Computed values

We ran ωB97X-D3(BJ) on gaseous MoBr(CO)4⁻ (singlet, anion of: bromotetracarbonylmolybdenum) and found that its largest ∠C–Mo–C is 173 °.